Compound  Symmetry  Case  Theory  Remark  Result
MgFeF4  Cmmm  -  r²SCAN+U  the magnetic order is undecided  net spin moment 0.00 μB/atom
Sc2SbBr2  P-3m1  -  GGA-PBEsol  -  net spin moment 0.00 μB/atom
CaCu3Se3  P6_3/mmc, #194  -  r²SCAN  -  lowest plasma energy ħω_p over all polarisations 1.36 eV; second-highest principal plasma energy divided by the highest 1; α_sol (flat surface) 65 %; localized surface plasmon resonance quality factor −ε1/ε2 at 1064 nm 2.69; spectral reflectance at 1064 nm 62 %; difference in reflectivity between polarization directions at a wavelength of 1064 nm 80 points
ZnSnTeO6  P42nm  temperature: 300  Boltzmann equation in the hybrid HSE06  -  average κL at 300 K (HSE06, BTE) 14.32 W/(m·K); smallest eigenvalue of κ_lat (HSE06, phonon BTE, T = 300 K) 14.21 W/(m·K); ratio of maximum to minimum directional lattice thermal conductivity at 300 K from the Boltzmann transport equation with HSE06 1.02; average phonon linewidth-to-frequency ratio at 300 K from the Boltzmann transport equation with HSE06 1.26 %; off-diagonal fraction κOD/κL at 300 K from phonon Boltzmann transport at the HSE06 level 2.48 %